Calculated properties

simulation model 2 of a non-crystalline SiO<sub>2</sub> layer over non-crystalline InGaZnO<sub>4</sub>, Ga atom (bonded to 4 O at 1.75 to 1.94 Å; 3.3 Å from the defect's centre; 4.8 Å into the amorphous InGaZnO4 from the interface) at an O vacancy with added H (charge +3; 2.4 Å into the amorphous InGaZnO4 from the interface) in a stack / PBEsol ΔSCF on HSE06 geometries (remark: atoms' shifts narrowly missed their lab check; one small model of the interface; includes a wider rearrangement of the stack; an unsure alignment; atoms move off their sites; the passivant doesn't stay bonded at the defect) / Ga 2p binding energy shift with respect to the same atom without the defect: 0.65 eV / Ga 2p ΔBE, initial-state part (with defect minus without, same atom): 0.69 eV / final-state component of the Ga 2p CLS vs. the same atom in the defect-free cell: -0.04 eV
Al<sub>2</sub>O<sub>3</sub> film on the In<sub>0.5</sub>Ga<sub>0.5</sub>As(110) substrate, Ga atom (bonded to 1 F at 2.02 Å and 3 As at 2.43 to 2.50 Å; bonded to the added F; 1.4 Å into the In0.5Ga0.5As from the interface) at a Ga dangling bond (backed by three As) with added F (charge 0; 0.6 Å into the In0.5Ga0.5As from the interface) in a stack / r²SCAN ΔSCF on HSE06 geometries (remark: atoms' shifts narrowly missed their lab check; one small model of the interface; the alloy is an ordered stand-in) / Ga 2p binding energy shift with respect to the same atom without the defect: 0.81 eV